Simulation summary

NaAlSi2N4 (space group I-4); PET-OMAD-S+D3(BJ) (machine-learned potential); lowest optical phonon at the zone centre (negative if imaginary) 244.6 cm⁻¹
V2TaMoP4 (space group P-6m2); MACE-MPA-0 (machine-learned potential); lowest optical phonon at the zone centre (negative if imaginary) 57.83 cm⁻¹
Sc2BiAlO6 (space group P-6m2); SevenNet-l3i5 (machine-learned potential); lowest optical phonon at the zone centre (negative if imaginary) -217.2 cm⁻¹
La6MgInC2 (space group P4/mmm); SevenNet-0 (machine-learned potential); lowest optical phonon at the zone centre (negative if imaginary) 38.70 cm⁻¹
AlP (space group P63mc), same cell size and shape as AlAs; DFT (LDA); lowest optical phonon at the zone centre (negative if imaginary) 114.1 cm⁻¹; mean electronic relative permittivity 8.639; vs measured: unstrained AlP (F-43m): electronic permittivity = 7.54
GeSiS2Se2 (space group C2), +1% [001] uniaxial strain, lateral dimensions fixed; DFT (LDA); lowest optical phonon at the zone centre (negative if imaginary) 58.88 cm⁻¹; mean electronic relative permittivity 7.087; long-wavelength refractive index (mean over directions) 2.662
InGaO3 (space group R-3), -1% biaxial strain parallel to (0001); SevenNet-l3i5+D3(BJ) (machine-learned potential); lowest optical phonon at the zone centre (negative if imaginary) 132.1 cm⁻¹
TiTaCo3Al3 (space group Pmm2); EAM (force field) (remark: doubtful: it relaxed to a cell whose proportions differ from the given one's by over 8%); lowest optical phonon at the zone centre (negative if imaginary) 87.98 cm⁻¹
CaGaGeH (space group P3m1); PET-OMAD-S (machine-learned potential); lowest optical phonon at the zone centre (negative if imaginary) 143.4 cm⁻¹
VWMoSi6 (space group Fmm2); PET-MAD-S 1.6 (machine-learned potential); lowest optical phonon at the zone centre (negative if imaginary) 153.6 cm⁻¹
Hg2SSe (space group P3m1), +1.2% biaxial strain parallel to (0001); Stillinger-Weber (force field); lowest optical phonon at the zone centre (negative if imaginary) 49.84 cm⁻¹
FePd3 (space group Pmmm); PET-OMat-S (machine-learned potential); lowest optical phonon at the zone centre (negative if imaginary) 90.40 cm⁻¹